Calculated properties

- tetragonal Cd2SeO [P-4m2]: PBEsol+U atomic volume 21.1 Å^3/atom
- hexagonal TaFeSb [P6_3mc]: r2SCAN meta-GGA (remark: doubtful) directional harmonic mean hole mass ⟨1/m_h*⟩⁻¹ 0.300 m_e
- hexagonal UReB3 [P6_3/mmc]: optB86b-vdW calculated energy band gap 0.00 eV
- tetragonal NaLi2MoO4 [I-42m], at the lattice parameters of NaLi2CrO4: r2SCAN+rVV10 magnetic moment per atom 0.12 μ_B/atom
- orthorhombic YAuSnS3 [Cmcm]: PET-MAD-S 1.6+D3(BJ) (machine-learned potential) bulk modulus 52 GPa
- KLaHf2O6 [P4/mmm], on the lattice of KLaTi2O6: r2SCAN meta-GGA elastic constant C33 663.1 GPa, elastic constant C44 70.95 GPa, Hill-averaged Poisson ratio 0.334, longitudinal wave speed c_L in a polycrystal 7.351 km s⁻¹, polycrystalline transverse sound velocity 3.670 km s⁻¹, Θ_D (elastic) 536.0 K
- orthorhombic Au3GeS4 [Pmn2_1]: r2SCAN meta-GGA atomic volume 21.6 Å^3/atom
- rhombohedral CS14 [R-3m], external pressure of 2 GPa: evGW0@r2SCAN calculated energy band gap 4.11 eV